First-principles data

| compound | space group | method | remark | theoretical energy gap [eV] |
|---|---|---|---|---|
| PmRhTeO6 | No. 163 | HSE06 | 4f levels left out | 4.04 |
| Cs2NpO2Se2 | No. 12 | HSE06 | - | 1.66 |
| CrVCl4 | No. 15 | HSE06 | - | 3.17 |
| PbThI6 | No. 163 | HSE06 | - | 2.94 |
| Cu2ZnHfS4 | No. 121 | HSE06 | - | 2.40 |
| BaYbAsBr | No. 160 | HSE06 | - | 1.08 |
| HfAuGa | No. 216 | HSE06 | - | 0.82 |
| Y2Bi4S9 | No. 165 | HSE06 | - | 2.16 |